{"compound": "unsupported 6-cation-layer HfO2 (001) slab cleaved from the antipolar Pbca phase", "system": "indexed on a 10.0 × 5.2 × 5.0 Å cell, bare, doped with 2 N for O and 1 O vacancy per 52 Å² cell, dopants in the second cation layer", "method": "LDA on r2SCAN+rVV10 geometries", "remark": "the same calculation in r2SCAN+rVV10 missed its lab check; includes a move of the O vacancy to the surface; includes a rearrangement of a face with the dopants in the middle", "segregation energy relative to the middle of the film (negative if favorable) [eV per N]": -0.551}
{"compound": "polar o-phase (Pca21) Hf0.5Zr0.5O2 (001) film with 6 layers of metal ions and vacuum on both sides", "system": "polar axis c, Hf and Zr in alternate planes, 1×2 cell, with 2 × (OH⁻ added on the positive face and H⁺ added on the negative face), doped with 1 N for O and 1 F for O per 53 Å² cell, dopants in the outermost cation layer at the polarization's positive face", "method": "r2SCAN+rVV10", "remark": "this method missed its lab check; includes a lasting rearrangement of the host", "segregation energy relative to the middle of the film (negative if favorable) [eV per N]": -1.644}